First-principles data

HSE06 gives Zn at an interstitial site (Zn$_\text{i}$) in beta-silicon nitride (each chemical potential set to the energy per atom of the pure element) (remark: a lower state may be missing; not checked against measurements) a formation energy ΔE$_f$ with the Fermi level at the center of the bandgap of 4.11 eV, a defect charge state q (E$_F$ at midgap) of 1 e, a formation energy E$_f$ of the defect with charge +2 for a Fermi level at the top of the valence band of -1.27 eV, a formation energy E$_f$ of the defect with charge +1 for a Fermi level at the top of the valence band of 1.22 eV, a formation energy E$_f$ of the defect with charge 0 for a Fermi level at the top of the valence band of 4.25 eV and a formation energy E$_f$ of the defect with charge -2 for a Fermi level at the top of the valence band of 14.54 eV.
rev-vdW-DF2 gives Ga-site Sn in free-standing GaS single layer a lowest-energy charge state for a mid-gap Fermi level of 1 e.